1. NbMoB in Cmcm: r²SCAN principal plasma energy ratio ħω_p,mid/ħω_p,max 0.97, flat-surface solar absorptance 42 %, visible light transmittance of a film 200 nm thick 0.00 %, −ε′/ε″ (555 nm) 0.00, reflectance (555 nm) 55 %, reflectance difference between polarizations at 555 nm 4 points